Computed values

Crystal; Space group; Theory; Result
C₅HBrClN₃S; P2₁/c; r2SCAN+rVV10; "hole mass (at 5° from a) 2.9 m_e; hole mass (along b) 9.3 m_e; hole mass (at 5° from the normal to the ab plane) 22 m_e"
Sr₁₀Mg₂Fe₃Mo₅O₃₀; P-1; HSE06; "sizes of the largest moments within atomic spheres (Fe) 3.99 μB; sizes of the largest moments within atomic spheres (Mo) 0.45 μB; sizes of the largest moments within atomic spheres (O) 0.14 μB"